r2SCAN predicts that chalcopyrite silver thiogallate (No. 122) has a thermal pressure coefficient along the a axis at 300 K of 1.7 MPa/K, a thermal pressure coefficient along the b axis at 300 K of 1.7 MPa/K and a thermal pressure slope ∂P_th/∂T along c at 300 K of 1.2 MPa/K. r2SCAN gives Ba₄IrO₆ (No. 167) a thermal pressure coefficient along the a axis at 300 K of 3.0 MPa/K, a thermal pressure coefficient along the b axis at 300 K of 3.0 MPa/K and a thermal pressure slope ∂P_th/∂T along c at 300 K of 2.9 MPa/K. r²SCAN+U predicts that langasite-type Sr₃Fe₃NbSi₂O₁₄ has a thermal pressure coefficient along the a axis at 300 K of 1.6 MPa/K, a thermal pressure coefficient along the b axis at 300 K of 1.6 MPa/K and a thermal pressure slope ∂P_th/∂T along c at 300 K of 2.1 MPa/K. r²SCAN+rVV10 predicts that Sr₂Bi (No. 139) has a thermal pressure coefficient along the a axis at 300 K of 1.5 MPa/K, a thermal pressure coefficient along the b axis at 300 K of 1.5 MPa/K and a thermal pressure slope ∂P_th/∂T along c at 300 K of 1.6 MPa/K.